Simulation summary

| Formula | Space group | System | Theory | Remark | Result |
|---|---|---|---|---|---|
| SnCd3S4 | Pm, #6 | - | WC | - | mean electron mass 0.34 m_e |
| Hf5Ga3 | P63/mcm | on the lattice of Y5Ga3 | LDA | - | density of states within about 0.4 eV of the Fermi level 0.996 states/eV per atom |
| Lu3O4Br | P4/mmm, #123 | - | HSE06 | - | energy of formation -3.3 eV/atom |
| LaMnSiN | P4/nmm, #129 | spins alternating (110) planes | HSE12 | doubtful: it includes the strain energy of another functional's geometry | energy relative to the ferromagnetic start -157.5 meV per Mn atom |
| Cr3Au5 | Cmmm, #65 | - | GGA-PBEsol | not the ground state | net moment 1.5 μB/atom |
| CsKP3 | Fmmm, #69 | - | r²SCAN | - | density 2.691 g/cm³; mean distance to the nearest neighbour 2.701 Å; lattice constant a 8.594 Å; lattice constant b 9.634 Å; lattice constant c 15.80 Å; mean distance from the P site to its 2 nearest neighbours 2.149 Å |
| V11Mo | Immm | - | GGA-PBEsol | - | density of states within about 0.4 eV of the Fermi level 1.505 states/eV per atom |
| Mg3TaAu4 | P4/mmm | on the lattice of Mg3HfAu4 | GGA-PBEsol | - | bulk modulus 94 GPa |
| C2N4O4S3 | C2/c, #15 | -2% biaxial strain in the (001) plane | TM | - | computed band gap 1.9 eV |
| In3Ga2N5 | I-4m2 | - | SevenNet-l3i5 (machine-learned potential) | - | bulk modulus 142 GPa |
| Pt5ZnAl2 | Cmmm | - | GGA-PBEsol | - | volume 14 Å³/atom |
| CaNiSi3 | Cmmm, #65 | - | GGA-PBEsol | - | density of states within about 0.2 eV of the Fermi level 0.320 states/eV per atom; shear modulus (Hill average) 72.12 GPa; Young's modulus (Hill average) 176.2 GPa; Poisson's ratio (Hill average) 0.222; longitudinal speed of sound in a polycrystal 7.368 km/s; transverse speed of sound in a polycrystal 4.406 km/s |